[HSE06+D3(BJ)] Sb6S2Se4Te3 in P1, neutral Se vacancy (site 1 of 4), 30-atom cell, from the pure elements (remark: doubtful: it includes the strain energy of another functional's geometry): formation energy = 1.48 eV
[r2SCAN+SOC] MgPbSnS₃ in No. 156, neutral Pb monovacancy, pure-element reservoirs, 24-atom supercell: formation energy = 0.60 eV
[r2SCAN+rVV10] YInAl₂N₄ in No. 82, neutral interstitial O atom, pure-element reservoirs, 40-atom supercell (remark: doubtful: it includes the strain energy of another functional's geometry): formation energy = -0.36 eV
[r²SCAN] CsCdZn3As3 in Pmm2, neutral Zn vacancy (site 3 of 3), 32-atom cell, from the pure elements: formation energy = 1.30 eV
[PBEsol] RuIr₆Ga in No. 123, neutral Ru monovacancy, pure-element reservoirs, 32-atom supercell: formation energy = 2.88 eV
[r²SCAN] Sr₃Ru₄Sn₄ in No. 121, neutral Ru monovacancy, pure-element reservoirs, 33-atom supercell: formation energy = 0.81 eV
[MACE-MPA-0 (machine-learned potential)] Hf₁₂ZrAl₃ in No. 123, neutral Hf antisite on the Al site (site 2 of 2), pure-element reservoirs, 32-atom supercell: formation energy = 1.45 eV
[rVV10] arsenic in No. 164, neutral As vacancy, pure-element reservoirs, 36-atom supercell: formation energy = 1.60 eV
[PBEsol] Pd₃AgCu₂ in No. 123, neutral Cu monovacancy, pure-element reservoirs, 24-atom supercell: formation energy = 1.51 eV
[optB88-vdW] Hf₃Zr₃CN₃ in No. 1, neutral Hf antisite on the Zr site (next to 2 C and 4 N), pure-element reservoirs, 30-atom supercell (remark: doubtful: it includes the strain energy of another functional's geometry): formation energy = 0.09 eV
[OFR2] ordered Ga₀.₃₇₅Al₀.₆₂₅As in No. 6, neutral As monovacancy (site 5 of 8), pure-element reservoirs, 64-atom supercell (remark: doubtful: it includes the strain energy of another functional's geometry): formation energy = 4.13 eV
[HSE06] ordered Mg₀.₅Zn₀.₅Ga₃ in No. 123, neutral interstitial H atom, pure-element reservoirs, 32-atom supercell (remark: doubtful: it includes the strain energy of another functional's geometry): formation energy = 0.79 eV